We ran r2SCAN on iron at the gallium position (Fe_Ga) in monoclinic InGaZnO4 (space group No. 10) (cation-ordered structure, total magnetic moment 4 μB for q = +1 and 5 μB for q = 0) and found that its mass-weighted displacement ΔQ between the charge states (+1/0) is 1.80 amu^½ Å and its largest displacement of an atom between the charge states (+1/0) is 0.17 Å.
When an M-phase (P21/c) ZrO2 (010) film with 6 layers of metal ions and vacuum on both sides (H2O coverage of 1 per 27 Å² on each side) is calculated with HSE06 on r2SCAN+rVV10 geometries (remark: not checked against measurements), the energy relative to the bulk monoclinic (P21/c) phase and free H2O at 0 K is 172.3 meV per cation.
We ran HSE06 on r2SCAN geometries on an H atom (neighbours Ga at 1.56 Å (which has 2 O), Ga at 1.96 Å (4 O); nearest O at 2.30 and 2.50 Å) at an O vacancy holding one H (charge 0; as H on metal; the missing O was bonded to 1 Ga and 2 Zn; nearest metals Ga at 1.6 Å, Zn at 1.7 Å, Zn at 2.3 Å, Ga at 3.2 Å and Ga at 3.4 Å) in a-Ga-Zn-O (cation ratio Ga:Zn = 1:1) (remark: not checked against measurements; a learned potential made the glass; this form is never the stable one in HSE06) and found that its isotropic ¹H hyperfine coupling is 150 MHz, its principal ¹H hyperfine value (smallest in size) is 148 MHz, its principal ¹H hyperfine value (middle in size) is 150 MHz and its principal ¹H hyperfine value (largest in size) is 153 MHz.
When a Ga dangling bond (backed by three N) near the interface of Al2O3 on Al0.25Ga0.75N(0001) (0.9 Å into the Al0.25Ga0.75N from interface 1, the Ga face, (0001), of Al0.25Ga0.75N against Al2O3, total charge 0, reaction: Ga• + HCl → Ga-Cl + H) is calculated with HSE06 (remark: one path at one site in one model; not checked against measurements), the energy of the initial state relative to the neutral dangling bond alone and HCl in the gas is 2.31 eV, the energy of the transition state relative to the neutral dangling bond alone and HCl in the gas is 2.36 eV, the energy of the final state relative to the neutral dangling bond alone and HCl in the gas is 1.84 eV and the reaction energy from separated reactants to separated products is 1.64 eV.
We ran HSE06-D3(BJ)//r2SCAN+rVV10 on the etch step (*O)2SiF2 + HCl(g) + H2O(g) → (*O)SiClF2 + *OH + H2O(g) (HCl breaking the Si-O back bond, with H2O as the proton's relay; once the site has reacted with 1 HF) on a-SiO2 surface, OH coverage 4.1 nm⁻² (Si site with initial d(Si–F) = 1.57, 1.58 Å and d(Si–O) = 1.59, 1.61 Å, 1.45 nm² supercell) (remark: not checked against measurements; one patch of a glass that a learned potential made; one site of one small amorphous model; the surface is metastable, as it has a lower form) and found that its co-adsorption energy of both molecules before reaction (negative if bound) is -1.19 eV, its reaction energy (from the separated reactants to the separated products) is -0.03 eV, its reaction energy (from the separated reactants to the separated products, at the best site found) is -0.11 eV, its reaction energy (from the separated reactants to the adsorbed products, before desorption) is -0.50 eV and its desorption energy of the gaseous product is 0.47 eV.
When a C atom (bonded to 2 H, C and Zn) of intact adsorbed ZnEt2 on hydroxylated (-111) surface of monoclinic HfO2 with 2.3 terminal and 2.3 bridging OH groups per nm² (adsorbed at a surface density of 0.76 × 10¹⁴ per cm²) is calculated with r2SCAN ΔSCF on r2SCAN+rVV10 geometries (remark: its lab check passed, but had no case like this), the core-level C 1s binding energy (from the vacuum level of the adsorbate-free surface, calibrated to one measured line) is 288.36 eV.
When an O atom (bonded to 1 In, 1 Ga and 1 Zn at 1.83 to 2.07 Å) in amorphous In-Ga-Zn oxide (In:Ga:Zn = 1:1:2) (defect-free, quenched sample 5) is calculated with r2SCAN with semicore states (remark: such values missed their lab check; a learned potential made the glass), the quadrupole coupling C_Q of ¹⁷O is 5.70 MHz.
When gaseous ScBr3 (name: scandium tribromide) is calculated with r2SCAN-D4//ωB97X-D3(BJ) (remark: not checked against measurements), the vertical ionization energy is 10.06 eV, the adiabatic ionization energy is 9.91 eV, the vertical electron affinity is 1.77 eV, the adiabatic electron affinity is 1.99 eV and the anion vertical detachment energy is 2.21 eV.